First-principles data

## α-cristobalite SiO2(101) surface with 4.9 single silanol groups per nm², band of the Si-O stretch of OH bonded to Hf and Si (one mode per cell) at the reacting site before the step O-HfCl3* + O → O-HfOCl2* + Cl (earlier: HfCl4 binds at O-H and loses Cl as HCl), 1.6 nm² cell
rev-vdW-DF2 results
remark: not checked against measurements; less sure, as it couples to atoms that were held
integrated IR absorption intensity per cell, polarised along the surface normal: 30 km/mol